{"compound": "Ca2O6PbTi", "space_group": "P4/mmm, #123", "method": "PBEsol", "atomic volume [A^3/atom]": 13.1}
{"compound": "Sn3C2Ge", "space_group": "P3m1", "system": "at 8 GPa", "method": "PBEsol", "volume strain εV [%]": -8.245}
{"compound": "Li2TaNbO6", "space_group": "R3", "system": "-1% biaxial strain in the (0001) plane", "method": "SevenNet-l3i5+D3(BJ) (machine-learned potential)", "elastic strain energy [meV/atom]": 1.422, "mean in-plane normal stress in the tension-positive convention [GPa]": -2.144}
{"compound": "NbW2Mo", "space_group": "Pm", "system": "-0.75% uniaxial strain along [100]", "method": "r2SCAN", "cell parameter a [Å]": 2.742, "b [Å]": 4.524, "cell parameter along the c axis [Å]": 5.322, "crystal density [g/cm³]": 14.21, "average distance from each atom to its closest neighbor [Å]": 2.742, "smallest first-neighbour distance of molybdenum [Å]": 2.742}
{"compound": "C2SiTi", "space_group": "P63mc, #186", "system": "-1.5% biaxial strain in the (0001) plane", "method": "HSE06", "computed band gap Eg [eV]": 1.67}
{"compound": "Ru3Al4", "space_group": "Cm", "method": "PBEsol", "E_form [eV per atom]": -0.41}
{"compound": "BiSbS3", "system": "sheet, +3% biaxial strain in its plane", "method": "LDA", "effective mass of electrons [m_0]": 0.14}
{"compound": "C2NbSi", "space_group": "R3m, #160", "method": "PBE", "crystal density [g/cm³]": 4.858, "average distance from each atom to its closest neighbor [Å]": 1.966, "cell parameter a [Å]": 3.206, "average nearest-neighbor distance at the 4-coordinate Nb site [Å]": 2.088}
{"compound": "CoNiPd2", "space_group": "Pmm2, #25", "method": "MACE-MPA-0 (machine-learned potential)", "atomic volume [A^3/atom]": 13.4}
{"compound": "FeMnNi5Pt", "space_group": "Immm, #71", "method": "PBEsol", "atomic volume [A^3/atom]": 11.4}
{"compound": "ordered NiGe0.25Si0.75", "space_group": "R3, #146", "method": "PBEsol", "D(E) averaged from about 0.2 eV below to about 0.2 eV above EF [states/eV per atom]": 0.348}
{"compound": "ordered AlP0.5As0.5", "space_group": "R3m, #160", "system": "+3% biaxial strain in the (0001) plane", "method": "r2SCAN", "atomic volume [A^3/atom]": 22.7}